Computed values

Compound  Symmetry  System  Theory  Result
Fe2B7(100) surface  Pbam  Fe-terminated, with 3 B beneath  r²SCAN  WF 5.38 eV
LaIrAs  I41md  (112) surface, ending in Ir over La  r²SCAN  WF 3.47 eV
CdIn2GeAs4  I-42m  substitutional Sb on the Ge site  HSE06  E(+1/0) - E_VBM 0.47 eV; E_CBM - E(+1/0) 0.00 eV
La6Co13Sn(101) surface  I4/mcm  La-terminated, with Co and LaCo beneath and, on the other side, Co-terminated, with La, Co and Co beneath  r²SCAN  surface energy γ̄ (mean of top and bottom surfaces) 1.43 J/m^2; directionally averaged mean tensile surface stress f 1.0 N/m